Computed values

Si2H6* dissociation to 2 SiH3* on Mo(110) pre-covered with 10.7 O atoms/nm², A = 1.12 nm² by harmonic transition-state theory on RPBE//rev-vdW-DF2 (remark: the layer rearranges into a higher form than its reference, and a lower one may exist; an adsorbate has partly split; an adsorbed state may be short-lived; it may split as it lands; the layer has a lower arrangement that the search missed; the reactant is unbound in this method, so this means little) -> lg(k_fwd/s⁻¹) at 200 °C 6.3, lg(k_fwd/s⁻¹) at 300 °C 7.5, lg(k_fwd/s⁻¹) at 400 °C 8.3